Computed values

crystal & symmetry & case & functional & remark & result \\
\hline
AlN(0001), with NH2 on three in four of the top Al atoms and NH3 on the rest, after replacing 9.0 NH2 per nm² by Cl & - & reaction NH2(surface) + 1/2 Cl2(g) → Cl(surface) + 1/2 N2(g) + H2(g), 1.00 nm² cell & r2SCAN+rVV10 & not checked against measurements; the polar slab has an unscreened field & average reaction energy from zero to this coverage -0.68 eV \\
triclinic ordered Hf0.5Zr0.5O2 & P-1 & Cu substituting for Zr, an ordered alloy & r2SCAN & the spin is unsure & local magnetic moment on the Cu atom in charge state -2, within its PAW sphere 0.65 Bohr magnetons \\
polar orthorhombic HfO2 with Sn substituting for 18.8% of the cations & - & stress-free, one quasi-random Hf26Sn6O64 cell, uniform polarization reversal with the polar and spacer layers swapping roles & r2SCAN & not checked against measurements & polarisation switching barrier 8.4 meV per formula unit; ΔE(reversed − initial), same dopant site occupancy -5.0 meV per formula unit; Psp (half the switching charge along c) 40.8 μC/cm² \\
8-formula-unit anatase TiO2 supercell with 1 Si substituted for Ti & - & (001) film at 0% biaxial strain, space group P-42m, the ideal anatase cell's axes a ≤ b, single domain at 0 K and fixed strain & PBEsol & the same calculation in r2SCAN+rVV10 missed its lab check & isotropic average of the static dielectric tensor 38.8; zero-frequency dielectric constant for E ⊥ film plane 25.2; static εr (E ∥ a) 45.6; static dielectric constant along b 45.6; εc(0) 25.2 \\